DFT results

DFT-PBEsol gives a neutral As vacancy in nickeline (NiAs) in P63/mmc (32-atom cell, Ni-rich) a formation energy of 1.02 eV.
DFT (LDA) gives a (001) slab of Au5Ag6Ga in Immm, no. 71 (film 11.9 angstroms in thickness) a density of states within about 0.2 eV of the Fermi level of 0.331 states/eV per atom.
DFT-PBEsol gives v_Hf^{×} (site 6 of 6) in Hf6TiC5N2 in Cm, no. 8 (42-atom simulation cell) a density of states within about 0.4 eV of the Fermi level of 0.196 states/eV per atom.
DFT (LDA) predicts that Si2CGe in Pmc21 has a density of states within about 0.4 eV of the Fermi level of 0.096 states/eV per atom.
sX-LDA predicts that ordered HfSi0.25Ge0.75 in Pm-3m, no. 221 has a density of states within about 0.4 eV of the Fermi level of 0.221 states/eV per atom.
DD-RSH-CAM predicts that v_Se^{×} (next to 2 Cd and 2 Zn) in CdZn2Se3 in I-4m2, no. 119 (30-atom simulation cell) has a theoretical widest gap near the Fermi level of 2.424 eV and a theoretical gap between filled and empty levels of 2.424 eV.
DFT-HSE06 predicts that a neutral Te vacancy (site 2 of 3) in Sc5Te8 in C2/m (26-atom cell, Sc-rich) (remark: doubtful: it includes the strain energy of another functional's geometry) has a formation energy of -1.46 eV.
MACE-MPA-0 (machine-learned potential) gives a neutral Mo vacancy (next to 3 Se and 3 Te) in a sheet of ZrMo2Se4Te2 (27-atom cell, from the pure elements) a formation energy of 2.61 eV.